crystal, system, functional, remark, result
HfF₄ + HBr → HfBrF₃ + HF (gas-phase protonolysis), -, ωB97X-D3(BJ), -, "activation entropy at 298 K and 1 bar (from separated reactants, singlet path) -130.7 J/(mol K); zero-point contribution to the activation enthalpy (from separated reactants, singlet path) 0.4 kJ/mol"
gas-phase oxygen atom transfer reaction RhCl(PF₃)₂ + N₂O → RhOCl(PF₃)₂ + N₂, -, ωB97X-D3(BJ), spin-contaminated, "activation entropy at 298 K and 1 bar (from separated reactants, singlet path) -122.5 J/(mol K); zero-point contribution to the activation enthalpy (from separated reactants, singlet path) -11.9 kJ/mol"
the gas-phase silylation TaH3Cp2 + Si2H6 → TaH2(SiH3)Cp2 + SiH4, -, ωB97X-D3(BJ), -, "activation entropy at 298 K and 1 bar (from separated reactants, singlet path) -170.8 J/(mol K); zero-point contribution to the activation enthalpy (from separated reactants, singlet path) 11.2 kJ/mol"
"RhCl(PF₃)₂ + (CH₃)₂NNH₂ → Rh(CH₃N(CH₃)NH)(PF₃)₂ + HCl (protonolysis, gas phase)", -, ωB97X-D3(BJ), -, "activation entropy at 298 K and 1 bar (from separated reactants, singlet path) -200.0 J/(mol K); zero-point contribution to the activation enthalpy (from separated reactants, singlet path) -1.4 kJ/mol"
gas-phase reaction MoH2Cp2 + HOSiH2OSiH2OH → MoH(OSiH2OSiH2OH)Cp2 + H2, path: direct proton transfer from the second OH; second reactant: a molecular model of a pair of neighbouring silanols; surface modeled: silica, ωB97X-D3(BJ), -, "activation entropy at 298 K and 1 bar (from separated reactants, singlet path) -200.4 J/(mol K); zero-point contribution to the activation enthalpy (from separated reactants, singlet path) -3.8 kJ/mol"
gas-phase reaction Hf(NEtMe)(OMe)3 → HfH(OMe)3 + MeN=CHMe, -, PBE0-D3(BJ), not checked against measurements; the saddle lies below the separated products, activation entropy at 298 K and 1 bar (one step) -16 J/(mol K)
"Zn(C₂H₅)₂ + NH₂ → Zn(CH₃CH)(C₂H₅) + NH₃ (abstraction, gas phase)", -, ωB97X-D3(BJ), -, "activation entropy at 298 K and 1 bar (from separated reactants, doublet path) -127.8 J/(mol K); zero-point contribution to the activation enthalpy (from separated reactants, doublet path) -2.6 kJ/mol"
vapor-phase HF addition to WO₂Cl₂ producing WO(OH)Cl₂F, -, ωB97X-D3(BJ), -, "activation entropy at 298 K and 1 bar (from separated reactants, singlet path) -144.2 J/(mol K); zero-point contribution to the activation enthalpy (from separated reactants, singlet path) 0.1 kJ/mol"